Te2Se [R3m], +1.2% biaxial strain in the (0001) plane; evGW@r²SCAN; theoretical min. direct gap: 0.883 eV
ScAgTe2 [R3m]; evGW0@r²SCAN; theoretical min. direct gap: 2.336 eV
CsZnAs [C2/m]; GGA-PBEsol; theoretical min. direct gap: 1.012 eV
CsSnH [Ama2], shear strain of +1.5% between the [010] and [100] directions; HSE; theoretical min. direct gap: 1.129 eV; total energy per atom referenced to zero strain: 0.063 meV atom⁻¹; τ: 0.040 GPa